DD-PBE0 on HSE06 geometries gives an Y_Hf-Zr_Hf pair in hafnium oxide (HfO2) (space group Pca21) (charge +1, spin 1, about C1 symmetry, nucleus: Zr with 7 O at 2.03 to 2.26 Å, part of the defect, 4.37 Å from the atom with the most spin) (remark: the electron may be partly the host's own) a ⁹¹Zr nuclear quadrupole coupling constant (NQCC) of -17.0 MHz and a Voronoi spin population of the atom of 0.000 electrons. HSE06 gives a F_O-Sr_Hf pair in hafnium zirconium oxide (HfZrO4) (space group Pc) (polar orthorhombic phase, Hf and Zr in alternate (001) planes, charge 0, spin 1/2, on the O site with 2 Hf and 1 Zr at a mean 2.11 Å, about C1 symmetry, nucleus: Zr with 7 O at 2.06 to 2.21 Å, 3.18 Å from the atom with the most spin) (remark: this charge is never the stable one; the defect's images may have set the spin's place) a ⁹¹Zr nuclear quadrupole coupling constant (NQCC) of 19.7 MHz, a η_EFG of 0.23, a Voronoi spin population of the atom of -0.007 electrons, an integrated s spin density inside the atomic PAW sphere of -0.001 electrons and an atomic d spin population ρd (PAW sphere) of -0.005 electrons. HSE06 gives a Cl_O-Si_Zr pair in monoclinic ZrO2 (space group P21/c) (charge 0, spin 1/2, on the O site with 3 Zr at a mean 2.09 Å, about C1 symmetry, nucleus: Zr with 7 O at 2.05 to 2.31 Å, 3.3 Å from the atom with the most spin) (remark: not checked against measurements; this charge is never the stable one) a ⁹¹Zr nuclear quadrupole coupling constant (NQCC) of -22.8 MHz and a η_EFG of 0.39. PBEsol on HSE06 geometries predicts that a Zr_Al-V_Al pair in w-AlN (charge +1, spin 3/2, about Cs symmetry, nucleus: Zr with 5 N at 1.96 to 2.93 Å, part of the defect, 4.45 Å from the atom with the most spin) (remark: the ground state is unsure) has a ⁹¹Zr nuclear quadrupole coupling constant (NQCC) of -27.6 MHz and a Voronoi spin population of the atom of 0.002 electrons.